Calculated properties

* O-covered Mo(110) (0.50 ML, threefold sites, 2×1), C atom (in C6H13S; bonded to 2 H and 2 C; C-C 1.52 Å; one of 3 alike) of reacted HexSH (split into C6H13S (on Mo) and H (on Mo)), adsorbed at a surface density of 0.89 × 10¹⁴ per cm²: r²SCAN on r²SCAN+rVV10 geometries (remark: other products may be lower) ground-state Bader charge of C 0.02 e, Bader charge on C in the core-hole state, including the charge of the hole -1.09 e, Bader electrons gained by the adsorbate upon core-hole creation (overestimates the charge transfer) 0.31, highest minus lowest initial-state C 1s core-level shift (CLS) among like atoms 0.15 eV